NbO5Ta (P21/m) | DFT (r2SCAN) | bulk modulus 186 GPa